Computed values

[r2SCAN+D3(BJ)] C8H5ClAs4 (P-1): D_calc = 2.688 g cm⁻³, mean nearest-neighbour distance = 1.366 Å, unit-cell parameter a = 4.147 Å, unit cell dimension b = 11.86 Å, unit-cell parameter c = 12.56 Å, mean distance d_avg of the 2 nearest atoms from the As site = 1.851 Å
[PBEsol] orthorhombic BaSi2 (Pnma), +2.4% biaxial strain in the (100) plane: CBM effective mass = 0.35 m0
[r2SCAN] C3MoNTi3 (R3m), (10-10) plane strained biaxially by -2.25%: atomic volume = 10 Å^3/atom
[AM05] MgO3V (Cmcm): calculated band gap = 0.7 eV
[PET-MAD-S 1.6 (machine-learned potential)] half-Heusler GePtTi (F-43m), -0.75% uniaxial deformation along [110]: strain energy = 0.577 meV/atom, stress along the uniaxial loading direction (positive for tension) = -1.391 GPa
[rev-vdW-DF2] CCuNO (P21/m) (remark: doubtful: it relaxed to a cell whose proportions differ from the given one's by over 8%): hole conductivity effective mass (directional harmonic mean) = 1.680 m0
[r2SCAN+rVV10] As2C2Te3 (Pnma): D_calc = 4.477 g cm⁻³, mean nearest-neighbour distance = 1.943 Å, unit-cell parameter a = 11.58 Å, unit cell dimension b = 15.12 Å, unit-cell parameter c = 4.718 Å, average first-shell bond length around the As site = 1.721 Å
[GFN1-xTB (tight binding)] Ni2Co3RuSi4 (Fmm2): ΔE relative to the P2/m configuration = 5.891 meV/atom